When a Te atom occupying a Se lattice site in MgZn₅S₅Se in P3m1, No. 156 (1 in 4) is calculated with MACE-MPA-0 (machine-learned potential), the substitutional energy is 0.87 eV.
We ran optB88-vdW on SrCuPtGe₂ in I-4m2, No. 119 and found that its electronic density of states near the Fermi level (within about 0.4 eV) is 0.465 states/eV per atom.
We ran PBEsol on Bi substituting for Se (site 4 of 4) in MgCd2SSe2 in Cm (1 in 12) and found that its substitutional energy is 3.19 eV.
We ran LDA on a Mn atom occupying a Cu lattice site in CuSbSe in P2₁3, No. 198 (25% Mn) and found that its electronic density of states near the Fermi level (within about 0.4 eV) is 0.502 states/eV per atom, its spin polarisation near the Fermi level is -22.03 %, its total spin magnetic moment of the cell is 1.731 μ_B and its maximum atom-resolved spin moment is 1.823 μ_B.
We ran PET-OMAD-S (machine-learned potential) on a Zn atom occupying a Sn lattice site (site 2 of 3) in La₄GaSn₃ in Pmm2, No. 25 (1 in 12) and found that its substitutional energy is 1.17 eV.
We ran r²SCAN+D3(BJ) on the (11-20) SrMgGa₄ surface in P-6m2, No. 187 (11.0 Å film) and found that its vacuum work function is 3.62 eV.
When Ir₄SbAs₃S₄ in R3, No. 146 is calculated with HSE06, the mass per unit volume is 10.31 g cm⁻³, the average nearest-neighbor distance is 2.354 angstrom, the length of lattice vector a is 8.322 angstrom, the unit-cell parameter c is 10.02 angstrom, the average distance between Sb and its 4 nearest neighbours is 2.500 angstrom and the average distance between As and its 4 nearest neighbours is 2.421 angstrom.
When AcOBr in P4/nmm, No. 129 is calculated with PBEsol, the ΔE_f is -3.11 eV per atom.
We ran r2SCAN on the (11-20) RbGaSbH surface in P3m1, No. 156 (6.5 Å film) and found that its IP is 3.96 eV.
When the (110) surface of MgHgS2 in Pmc21 (10.6 Å film) is calculated with r2SCAN, the surface energy per unit area is 0.40 J m⁻².
When a neutral Ni monovacancy (site 2 of 5) in WNi₁₄Ga in P4/mmm, No. 123 (32-atom cell, from the pure elements) is calculated with MACE-MPA-0 (machine-learned potential), the ΔE_f is 1.21 eV.
When Zr₂Ti₂CN₃ in R3m, No. 160 is calculated with PET-OMat-S (machine-learned potential), the c44 is 156.8 GPa, the ν_VRH is 0.252, the polycrystalline longitudinal sound velocity is 8.408 km/s, the isotropic aggregate V_S is 4.845 km/s and the θ_D from elastic constants is 718.1 K.
When a Sb atom occupying a S lattice site (site 1 of 3) in BaCu₃InS₄ in Ama2, No. 40 (1 in 16) is calculated with r2SCAN (remark: doubtful: the result may have an error that comes from the set-up or the analysis), the average nearest-neighbor distance at the 3-coordinate dopant site is 2.567 angstrom.
We ran PET-MAD-S 1.6 (machine-learned potential) on the (010) surface of AgCuGeSe3 in Cc (6.0 Å film) and found that its surface energy per unit area is 0.34 J m⁻².
We ran PBEsol on a neutral interstitial N atom in La₃Sc₂Ge₃ in P6₃/mcm, No. 193 (32-atom cell, from the pure elements) and found that its ΔE_f is -3.02 eV.
We ran HSE12 on the (110) RuCo₂Al₃ surface in P4/mmm, No. 123 (6.1 Å film) (remark: doubtful: the cells may be in different spin or electronic states, so their differences needn't come from the stated change) and found that its electronic density of states near the Fermi level (within about 0.2 eV) is 0.254 states/eV per atom.
We ran PBEsol+U on NdSc₃O₈ in Cm, No. 8 and found that its cell volume per atom is 11.4 Å^3/atom.
We ran r²SCAN+D3(BJ) on the (100) surface of Ga5PAs4 in I-4m2 (4.0 Å film) and found that its IP is 5.43 eV.
We ran SCAN on a neutral Al-on-Na antisite in NaAlSi in P4/nmm (24-atom cell, from the pure elements) (remark: doubtful: it includes the strain energy of another functional's geometry) and found that its ΔE_f is 1.66 eV.
We ran r²SCAN+D3(BJ) on a sheet of TiHfTaSe6 in Cm (1 layer) and found that its ΔE_f is -1.14 eV per atom.
When a neutral Al-on-As antisite in Ga3AlP2As2 in Cmm2 (32-atom cell) is calculated with HISS (remark: doubtful), the total spin magnetic moment of the cell is 2 μ_B.
We ran vdW-DF3-opt1 on Pt substituting for Cu (next to 3 Ga and 6 La) in LaCuGa in P31m (1 in 18) (remark: doubtful: it includes the strain energy of another functional's geometry) and found that its substitutional energy is -1.90 eV.
We ran r2SCAN on a Hg atom occupying a Zn lattice site (next to 8 Zn) in YScZn₆ in P4/mmm, No. 123 (1 in 24) and found that its electronic density of states near the Fermi level (within about 0.4 eV) is 0.284 states/eV per atom.
When KBa4Bi3O in I4/mcm is calculated with PBEsol (remark: doubtful: it relaxed to a cell whose proportions differ from the given one's by over 8%), the calculated largest gap near E_F is 0.785 eV and the calculated electronic gap between occupied and empty levels is 0.785 eV.